| formula | system | functional | remark | result |
|---|---|---|---|---|
| the aqueous conversion of [Mn(C2H3O2)2(H2O)3] (distorted octahedral, sextet, ligand bound by 3 carboxyl O) to [Mn(C2H3O2)2(H2O)4] (octahedral, sextet, ligand bound by 2 carboxyl O) | balanced by liquid water; ligand, in any protonation state: acetate | LC-ωPBE-D3(BJ)/SMD//B3LYP-D4 with no outer waters | not checked against measurements | standard Gibbs energy difference (products − reactants) at 25 °C 9.2 kJ mol⁻¹ |
| clean Ru(0001) surface | band of the in-plane vibration of H bonded to three Ru (the higher in wavenumber of 2 such; one mode per cell) at the reacting site after the step OMe* → H2C=O* + H* (earlier: OMe is adsorbed alone), 1.0 nm² surface cell | rev-vdW-DF2 | such values missed their lab check in r2SCAN+rVV10; the product may have lower forms | band position (harmonic approximation) 833 cm⁻¹ |